According to r2SCAN, LiCd2GaTe4 (space group I-42m) has a G_Hill of 14.53 GPa, a VRH Young's modulus of 38.24 GPa, a stiffness matrix element C11 of 47.17 GPa, a stiffness matrix element C12 of 26.32 GPa and a stiffness matrix element C13 of 29.68 GPa.

At the MACE-MPA-0 (machine-learned potential) level, Co6NiTa2V2 (space group P3m1) shows a G_Hill of 68.64 GPa, a VRH Young's modulus of 185.9 GPa, a stiffness matrix element C11 of 328.7 GPa, a stiffness matrix element C12 of 179.7 GPa, a stiffness matrix element C13 of 129.1 GPa and a stiffness matrix element C33 of 384.7 GPa.

According to r2SCAN, LuOF (space group R-3m) (same cell size and shape as DyOF) has a G_Hill of 56.64 GPa, a VRH Young's modulus of 144.8 GPa, a stiffness matrix element C11 of 201.9 GPa, a stiffness matrix element C12 of 75.41 GPa and a stiffness matrix element C13 of 75.07 GPa.

At the SevenNet-0 (machine-learned potential) level, Nb2Ru3IrCo2 (space group Pmm2) shows a G_Hill of 44.77 GPa, a VRH Young's modulus of 126.2 GPa, a Poisson's ratio (Hill) of 0.409, a polycrystalline P-wave velocity of 4.973 km/s, a polycrystalline transverse sound velocity of 1.951 km/s and a θ_D from the mean sound velocity of 272.5 K.

At the SevenNet-0 (machine-learned potential) level, MnNi6In (space group P4/mmm) shows a G_Hill of 36.62 GPa, a VRH Young's modulus of 99.67 GPa, a stiffness matrix element C11 of 150.0 GPa, a stiffness matrix element C12 of 107.8 GPa, a stiffness matrix element C13 of 103.8 GPa and a stiffness matrix element C33 of 145.2 GPa.

At the PET-OMat-S (machine-learned potential) level, RbTlZn2As2 (space group P-3m1) (same cell size and shape as RbTlZn2Sb2) shows a G_Hill of 13.24 GPa, a VRH Young's modulus of 29.28 GPa, a stiffness matrix element C11 of 38.71 GPa, a stiffness matrix element C12 of 0.60 GPa, a stiffness matrix element C13 of 3.65 GPa and a stiffness matrix element C33 of 21.17 GPa.

At the PET-OMat-S (machine-learned potential) level, DyMnSb2 (space group P4/nmm) shows a G_Hill of 36.21 GPa, a VRH Young's modulus of 87.20 GPa, a Poisson's ratio (Hill) of 0.204, a polycrystalline P-wave velocity of 3.475 km/s, a polycrystalline transverse sound velocity of 2.119 km/s and a θ_D from the mean sound velocity of 242.5 K.

At the Stillinger-Weber (force field) level, CdHg3S3Se (space group Amm2) shows a G_Hill of 26.13 GPa, a VRH Young's modulus of 68.89 GPa, a Poisson's ratio (Hill) of 0.318, a polycrystalline P-wave velocity of 3.697 km/s, a polycrystalline transverse sound velocity of 1.909 km/s and a θ_D from the mean sound velocity of 215.5 K.

According to PET-OMat-S (machine-learned potential), Hf2MnFeIr2Al2 (space group P-4m2) has a G_Hill of 89.92 GPa, a VRH Young's modulus of 232.8 GPa, a stiffness matrix element C11 of 309.4 GPa, a stiffness matrix element C12 of 130.1 GPa, a stiffness matrix element C13 of 128.0 GPa and a stiffness matrix element C33 of 310.8 GPa.

At the MACE-MPA-0 (machine-learned potential) level, HfZr7C4N (space group R3m) shows a G_Hill of 92.52 GPa, a VRH Young's modulus of 231.9 GPa, a stiffness matrix element C11 of 301.9 GPa, a stiffness matrix element C12 of 99.00 GPa, a stiffness matrix element C13 of 81.05 GPa and a stiffness matrix element C33 of 286.2 GPa.

At the PET-OMat-S (machine-learned potential) level, ScPt5 (space group P6/mmm) shows a G_Hill of 68.54 GPa, a VRH Young's modulus of 183.3 GPa, a stiffness matrix element C11 of 266.0 GPa, a stiffness matrix element C12 of 151.3 GPa, a stiffness matrix element C13 of 125.9 GPa and a stiffness matrix element C33 of 354.7 GPa.

At the SevenNet-l3i5 (machine-learned potential) level, MnFe2PdNi2 (space group Pmmm) (remark: not the ground state) shows a G_Hill of 56.96 GPa, a VRH Young's modulus of 155.1 GPa, a Poisson's ratio (Hill) of 0.361, a polycrystalline P-wave velocity of 5.455 km/s, a polycrystalline transverse sound velocity of 2.543 km/s and a θ_D from the mean sound velocity of 369.7 K.

According to PET-OMat-S (machine-learned potential), InBiO4 (space group Cmcm) (remark: doubtful: the cell is unstable against strain in DFT) has a G_Hill of 21.11 GPa, a VRH Young's modulus of 56.60 GPa, a Poisson's ratio (Hill) of 0.341, a polycrystalline P-wave velocity of 3.625 km/s, a polycrystalline transverse sound velocity of 1.783 km/s and a θ_D from the mean sound velocity of 235.8 K.

At the SevenNet-0 (machine-learned potential) level, ordered GeSe0.5Te0.5 (space group Cm) shows a G_Hill of 12.97 GPa, a VRH Young's modulus of 33.24 GPa, a Poisson's ratio (Hill) of 0.282, a polycrystalline P-wave velocity of 2.789 km/s, a polycrystalline transverse sound velocity of 1.538 km/s and a θ_D from the mean sound velocity of 170.8 K.

According to SevenNet-l3i5 (machine-learned potential), CuNi (space group Pmma) has a G_Hill of 55.00 GPa, a VRH Young's modulus of 147.5 GPa, a Poisson's ratio (Hill) of 0.341, a polycrystalline P-wave velocity of 5.031 km/s, a polycrystalline transverse sound velocity of 2.472 km/s and a θ_D from the mean sound velocity of 368.5 K. Experiment gives Cu0.5Ni0.5 (alloy, Fm-3m) a Young's modulus of 200 GPa (film, homogeneous annealed foil, (111) texture, in-plane, microtensile test).

According to PET-OMAD-S (machine-learned potential), In2Al5P7 (space group R3m) has a G_Hill of 37.04 GPa, a VRH Young's modulus of 95.77 GPa, a stiffness matrix element C11 of 133.3 GPa, a stiffness matrix element C12 of 52.34 GPa, a stiffness matrix element C13 of 43.90 GPa and a stiffness matrix element C33 of 146.5 GPa.

At the PET-OMat-S (machine-learned potential) level, Sc3Ag2In (space group P4/mmm) (same cell size and shape as Sc3Zn2In) shows a G_Hill of 32.21 GPa, a VRH Young's modulus of 86.67 GPa, a stiffness matrix element C11 of 115.9 GPa, a stiffness matrix element C12 of 78.40 GPa, a stiffness matrix element C13 of 86.14 GPa and a stiffness matrix element C33 of 107.1 GPa.

According to r2SCAN, Cs5CoSeO2 (space group P4/mmm) has a G_Hill of 8.31 GPa, a VRH Young's modulus of 22.02 GPa, a stiffness matrix element C11 of 36.43 GPa, a stiffness matrix element C12 of 8.52 GPa, a stiffness matrix element C13 of 14.71 GPa and a stiffness matrix element C33 of 41.09 GPa.

At the PET-OMat-S (machine-learned potential) level, Sr4CoAg3 (space group R-3m) (remark: not the ground state) shows a G_Hill of 13.60 GPa, a VRH Young's modulus of 34.79 GPa, a stiffness matrix element C11 of 44.33 GPa, a stiffness matrix element C12 of 18.05 GPa, a stiffness matrix element C13 of 16.47 GPa and a stiffness matrix element C33 of 45.66 GPa.

At the MACE-MPA-0 (machine-learned potential) level, CrTaN2 (space group Cm) shows a G_Hill of 146.5 GPa, a VRH Young's modulus of 370.0 GPa, a frequency of the highest optical mode at Γ in the computed cell of 561.2 cm⁻¹, a Poisson's ratio (Hill) of 0.262, a polycrystalline P-wave velocity of 6.407 km/s and a polycrystalline transverse sound velocity of 3.636 km/s.

According to PET-MAD-S 1.6+D3(BJ) (machine-learned potential), MgCdHgSe3 (space group C2221) (on the lattice of MgCdHgS3) has a G_Hill of 14.89 GPa, a VRH Young's modulus of 41.08 GPa, a Poisson's ratio (Hill) of 0.380, a polycrystalline P-wave velocity of 3.423 km/s, a polycrystalline transverse sound velocity of 1.508 km/s and a θ_D from the mean sound velocity of 175.1 K.

At the PBEsol level, BaFeSb2O6 (space group R3) shows a G_Hill of 13.71 GPa, a VRH Young's modulus of 37.68 GPa, a stiffness matrix element C11 of 107.3 GPa, a stiffness matrix element C12 of 85.88 GPa, a stiffness matrix element C13 of 37.14 GPa and a stiffness matrix element C33 of 36.36 GPa.

According to PET-OMat-S (machine-learned potential), Al3Cu3SeS5 (space group P31m) has a G_Hill of 30.00 GPa, a VRH Young's modulus of 80.63 GPa, a stiffness matrix element C11 of 121.1 GPa, a stiffness matrix element C12 of 68.66 GPa, a stiffness matrix element C13 of 57.92 GPa and a stiffness matrix element C33 of 167.3 GPa.

According to PET-OMat-S (machine-learned potential), TiCoBi (space group F-43m) has a G_Hill of 58.57 GPa, a VRH Young's modulus of 152.1 GPa, a stiffness matrix element C11 of 231.8 GPa, a stiffness matrix element C12 of 72.93 GPa, a stiffness matrix element C44 of 47.68 GPa and a Poisson's ratio (Hill) of 0.299.

At the PBEsol level, Al2Ga2Sb3As (space group P3m1) shows a G_Hill of 30.78 GPa, a VRH Young's modulus of 78.07 GPa, a stiffness matrix element C11 of 100.9 GPa, a stiffness matrix element C12 of 37.96 GPa, a stiffness matrix element C13 of 27.11 GPa and a stiffness matrix element C33 of 118.7 GPa.

According to rVV10, C16H22Br6F2As2Sn (space group P-1) has a G_Hill of 3.89 GPa, a VRH Young's modulus of 10.42 GPa and a Poisson's ratio (Hill) of 0.339.

According to PET-MAD-S 1.6 (machine-learned potential), Cs2TeCl4Br2 (space group I4/mmm) has a G_Hill of 6.41 GPa, a VRH Young's modulus of 16.26 GPa, a stiffness matrix element C11 of 20.26 GPa, a stiffness matrix element C12 of 5.60 GPa, a stiffness matrix element C13 of 9.03 GPa and a stiffness matrix element C33 of 17.21 GPa.

At the PET-OMAD-S (machine-learned potential) level, Nb6MoRu (space group I4/mmm) shows a G_Hill of 54.57 GPa, a VRH Young's modulus of 148.7 GPa, a stiffness matrix element C11 of 251.5 GPa, a stiffness matrix element C12 of 167.8 GPa, a stiffness matrix element C13 of 124.3 GPa and a stiffness matrix element C33 of 281.0 GPa.

According to PBEsol, Be3CdS4 (space group P-43m) (same cell size and shape as Be3ZnS4) has a G_Hill of 39.36 GPa, a VRH Young's modulus of 105.9 GPa, a stiffness matrix element C11 of 154.4 GPa, a stiffness matrix element C12 of 94.41 GPa and a stiffness matrix element C44 of 47.21 GPa.

According to MACE-MPA-0 (machine-learned potential), Y3CoZn2 (space group P4/mmm) has a G_Hill of 34.53 GPa, a VRH Young's modulus of 88.57 GPa, a stiffness matrix element C11 of 115.0 GPa, a stiffness matrix element C12 of 44.35 GPa, a stiffness matrix element C13 of 47.87 GPa and a stiffness matrix element C33 of 101.8 GPa.

At the PET-OMat-S (machine-learned potential) level, VRuNiSi3 (space group R3m) shows a G_Hill of 47.66 GPa, a VRH Young's modulus of 130.8 GPa, a stiffness matrix element C11 of 212.6 GPa, a stiffness matrix element C12 of 141.3 GPa, a stiffness matrix element C13 of 142.6 GPa and a stiffness matrix element C33 of 271.7 GPa.

At the r²SCAN+D3(BJ) level, ordered MoS0.5Se1.5 (space group P3m1) shows a G_Hill of 38.09 GPa, a VRH Young's modulus of 92.68 GPa, a stiffness matrix element C11 of 197.9 GPa, a stiffness matrix element C12 of 49.04 GPa and a stiffness matrix element C13 of 11.72 GPa.